Simulation summary

Crystal	Symmetry	Functional	Result
ordered Ta0.5Nb1.5Ni	No. 42	r2SCAN meta-GGA	density 10.27 g/cc; average nearest-neighbor distance ⟨dNN⟩ 2.563 Å; cell parameter a 4.853 Å; b 8.723 Å; c-axis lattice parameter 8.816 Å; mean separation ⟨d⟩ between tantalum and its 15 closest neighbors 2.987 Å
NiCuH3	No. 221	r2SCAN meta-GGA	density 6.388 g/cc; average nearest-neighbor distance ⟨dNN⟩ 1.729 Å; cell parameter a 3.193 Å; average distance from the Cu site to its 12 nearest neighbors 2.258 Å
SnSTe	No. 164	r2SCAN+rVV10	density 5.586 g/cc; average nearest-neighbor distance ⟨dNN⟩ 2.769 Å; cell parameter a 3.877 Å; c-axis lattice parameter 12.71 Å; average distance from the Sn site to its 6 nearest neighbors 2.769 Å
Cu3Te2	P-3m1	r2SCAN meta-GGA	density 7.581 g/cc; average nearest-neighbor distance ⟨dNN⟩ 2.618 Å; cell parameter a 3.986 Å; c-axis lattice parameter 7.096 Å; mean radius of the first coordination shell around the copper site 2.678 Å
MgSe2	No. 58	r2SCAN meta-GGA	density 4.362 g/cc; average nearest-neighbor distance ⟨dNN⟩ 2.486 Å; cell parameter a 5.244 Å; b 6.481 Å; c-axis lattice parameter 4.082 Å; average distance from the Se site to its 4 nearest neighbors 2.636 Å
Zr2HfO6	No. 8	r2SCAN meta-GGA	density 6.186 g/cc; average nearest-neighbor distance ⟨dNN⟩ 2.091 Å; cell parameter a 15.12 Å; b 3.254 Å; c-axis lattice parameter 4.986 Å; β (conventional cell) 90.04 deg
Sn2La2Te	No. 166	DFT (PBEsol)	density 6.915 g/cc; average nearest-neighbor distance ⟨dNN⟩ 3.099 Å; cell parameter a 4.762 Å; c-axis lattice parameter 23.59 Å; average distance from the Sn site to its 3 nearest neighbors 2.804 Å
BiBaAsB2O7	No. 146	r2SCAN meta-GGA	density 5.669 g/cc; average nearest-neighbor distance ⟨dNN⟩ 1.644 Å; cell parameter a 5.015 Å; c-axis lattice parameter 22.39 Å; mean separation ⟨d⟩ between arsenic and its 3 closest neighbors 1.780 Å; mean separation ⟨d⟩ between bismuth and its 3 closest neighbors 2.068 Å
Al3CuRu2	No. 156	r2SCAN meta-GGA	density 6.883 g/cc; average nearest-neighbor distance ⟨dNN⟩ 2.589 Å; cell parameter a 2.775 Å; c-axis lattice parameter 12.54 Å; average distance from the Ru site to its 12 nearest neighbors 2.693 Å
TiMoAgAl	Pmmm	r2SCAN meta-GGA	density 7.399 g/cc; average nearest-neighbor distance ⟨dNN⟩ 2.664 Å; cell parameter a 3.372 Å; b 4.126 Å; c-axis lattice parameter 4.496 Å; average distance from the Ag site to its 12 nearest neighbors 2.842 Å
ordered InAs0.25P0.25Sb0.5	No. 8	r2SCAN meta-GGA	density 5.429 g/cc; average nearest-neighbor distance ⟨dNN⟩ 2.652 Å; cell parameter a 14.70 Å; b 4.442 Å; c-axis lattice parameter 7.697 Å; β (conventional cell) 100.1 deg
LaYNb4Ru6	I4/mmm	r2SCAN meta-GGA	density 9.457 g/cc; average nearest-neighbor distance ⟨dNN⟩ 2.740 Å; cell parameter a 4.474 Å; c-axis lattice parameter 21.16 Å; mean separation ⟨d⟩ between yttrium and its 14 closest neighbors 3.238 Å; mean separation ⟨d⟩ between lanthanum and its 14 closest neighbors 3.239 Å